DFT results

With HSE06 hybrid DFT, we obtain for a substitutional fluorine impurity at the oxygen site (F_O) in monoclinic HfO2 [P21/c] (3-fold Hf-coordinated O site, mean distance 2.08 Å, total magnetic moment 0 μB for q = +1 and 1 μB for q = 0) (remark: such values missed their lab check) an E_rel (q = +1, from the q = 0 geometry) of 1.02 eV, a Huang–Rhys S of the final charge state +1 after a vertical transition at the geometry of charge state 0 of 25, a ħΩ (charge +1, +1/0 configuration coordinate) of 34 meV and a ħΩ (charge 0, +1/0 configuration coordinate) of 29 meV.